## wurtzite AlN (P63mc), Ge on N's site, charge +2, spin 3/2, about C3v symmetry, nucleus: Al with 3 N at 1.84 Å and 1 Ge at 2.40 Å, 2.4 Å from the atom with the most spin, mean of 3 alike
PBEsol on HSE06 geometries results
remark: the isotropic part lacks core polarization
²⁷Al isotropic hyperfine coupling constant: 17.5 MHz
b(²⁷Al) = (A∥ − A_iso)/2: 6.33 MHz

## O_i in a-In-Zn-O (In:Zn = 5:1), at a site where it rests at charge 0 as a peroxide ion, with O bonded to Zn at 1.98 Å, Zn at 2.05 Å, In at 2.22 Å, and O bonded to Zn at 2.01 Å, In at 2.42 Å, In at 2.44 Å
DD-PBE0 results
remark: a learned potential made the glass; not checked against measurements, and a related check on crystals missed; one site in one model; includes a lasting rearrangement of the glass
charge-state transition level (0/2−) under the CBM: 0.68 eV
charge-state transition level (0/2−) referenced to the VBM: 1.86 eV